Calculated properties

crystal  space group  method  luminous transmittance in daylight (200 nm film) [%]  Q_LSP (−ε′/ε″) at 555 nm  reflectance (555 nm) [%]  polarization contrast in reflectance at 555 nm [points]
tetragonal InTe  I4/mcm  r2SCAN+rVV10  1  0.00  46  4